Simulation summary

Compound	Case	Functional	Density of states within about 0.2 eV of the Fermi level [states/eV per atom]
ZrNbSe$_2$Te$_2$	nanosheet	GGA-PBEsol	0.531